According to ωB97M-V/SMD//B3LYP-D4, the reaction H$_3$PO$_4$ + Y(OH)$_2$(OHf(OH)$_3$)(H$_2$O) → P(O)(OH)$_2$(OHf(OH)$_3$) + Y(OH)$_3$(H$_2$O) in water (solutes in molecular (undissociated) form, 1 M in pure water, implicit solvation only) (remark: checked against only a few measurements) has a ΔG$_{rxn}$ at 25 °C of -14.9 kJ/mol and an electronic energy of reaction of -3.9 kJ/mol. According to ωB97M-V/C-PCM//B3LYP-D4, the conversion of Si(NH$_2$)$_2$(OSiH$_3$)(NHSiH$_3$) and H$_2$O$_2$ to SiH$_3$(NH$_2$) and Si(NH$_2$)$_2$(OOH)(OSiH$_3$) in an aqueous medium (solutes in molecular (undissociated) form, 1 M in pure water, implicit solvation only) (remark: checked against only a few measurements) has a ΔG$_{rxn}$ at 25 °C of -23.7 kJ/mol. According to r2SCAN-D4/SMD//B3LYP-D4, the conversion of HF and SiF$_3$(CH$_2$CH$_2$SiH$_3$) to SiH$_3$(CH$_2$CH$_3$) and SiF$_4$ in an aqueous medium (solutes in molecular (undissociated) form, 1 M in pure water, implicit solvation only) (remark: checked against only a few measurements; the continuum hydrates HF too weakly) has a ΔG$_{rxn}$ at 25 °C of -112.9 kJ/mol. At the ωB97M-V/SMD//B3LYP-D4 level, the conversion of NH$_2$OH and GeH$_2$(OH)(GeH$_3$) to GeH$_2$(OH)(ONH$_2$) and GeH$_4$ in an aqueous medium (solutes in molecular (undissociated) form, 1 M in pure water, implicit solvation only) (remark: checked against only a few measurements) shows a ΔG$_{rxn}$ at 25 °C of -10.2 kJ/mol and an electronic energy of reaction of -5.3 kJ/mol. According to ωB97M-V/C-PCM//B3LYP-D4, the conversion of H$_2$O and GeF(OH)(GeH$_3$)$_2$ to GeH$_4$ and GeF(OH)$_2$(GeH$_3$) in an aqueous medium (solutes in molecular (undissociated) form, 1 M in pure water, implicit solvation only) (remark: checked against only a few measurements) has a ΔG$_{rxn}$ at 25 °C of -25.9 kJ/mol. At the PBE0-D3(BJ)/SMD//B3LYP-D4 level, the reaction B(NH$_2$)$_2$(NHB(NH$_2$)$_2$) + H$_2$O → B(NH$_2$)$_3$ + B(OH)(NH$_2$)$_2$ in aqueous solution (solutes in molecular (undissociated) form, 1 M in pure water, implicit solvation only) (remark: checked against only a few measurements) shows a ΔG$_{rxn}$ at 25 °C of -45.0 kJ/mol. At the r2SCAN-D4/SMD//B3LYP-D4 level, the conversion of HCl and Hf(OH)$_3$(NH$_2$) to NH$_3$ and HfCl(OH)$_3$ in an aqueous medium (solutes in molecular (undissociated) form, 1 M in pure water, implicit solvation only) (remark: checked against only a few measurements) shows a ΔG$_{rxn}$ at 25 °C of -116.5 kJ/mol. According to LC-ωPBE-D3(BJ)/SMD//B3LYP-D4, the aqueous reaction SiF2(NH2)(N(SiH3)2) + H2O2 → SiF2(NH2)(OOH) + SiH3(NHSiH3) (undissociated molecules at 1 mol/L in pure water, no explicit solvent) (remark: checked against only a few measurements) has a ΔG$_{rxn}$ at 25 °C of -2.5 kJ/mol. According to ωB97M-V/SMD//B3LYP-D4, the conversion of HF and GeF(OH)(GeH$_3$)$_2$ to GeH$_4$ and GeF$_2$(OH)(GeH$_3$) in an aqueous medium (solutes in molecular (undissociated) form, 1 M in pure water, implicit solvation only) (remark: checked against only a few measurements; the continuum hydrates HF too weakly) has a ΔG$_{rxn}$ at 25 °C of -52.9 kJ/mol and an electronic energy of reaction of -40.6 kJ/mol. According to ωB97M-V/SMD//B3LYP-D4, the conversion of HF and Ge(OH)$_3$(NHGeF$_3$) to GeF$_4$ and Ge(OH)$_3$(NH$_2$) in an aqueous medium (solutes in molecular (undissociated) form, 1 M in pure water, implicit solvation only) (remark: checked against only a few measurements; the continuum hydrates HF too weakly) has a ΔG$_{rxn}$ at 25 °C of -1.8 kJ/mol and an electronic energy of reaction of 5.2 kJ/mol. At the r2SCAN-D4/SMD//B3LYP-D4 level, the aqueous reaction S(O)2(OH)(OOH) + H16Si10 (SMILES [SiH2]1[SiH]2[SiH2][SiH]3[SiH2][SiH]1[SiH2][SiH]([SiH2]2)[SiH2]3) → H2SO4 + H16OSi10 (SMILES O[SiH]1[SiH]2[SiH2][SiH]3[SiH2][SiH]([SiH2]2)[SiH2][SiH]1[SiH2]3) (undissociated molecules at 1 mol/L in pure water, no explicit solvent) (remark: checked against only a few measurements) shows a ΔG$_{rxn}$ at 25 °C of -412.0 kJ/mol. According to ωB97M-V/C-PCM//B3LYP-D4, the conversion of H$_2$O$_2$ and Al(OH)$_2$(AsH$_2$)(H$_2$O) to H$_2$O and Al(OH)$_2$(OAsH$_2$)(H$_2$O) in an aqueous medium (solutes in molecular (undissociated) form, 1 M in pure water, implicit solvation only) (remark: checked against only a few measurements) has a ΔG$_{rxn}$ at 25 °C of -376.6 kJ/mol.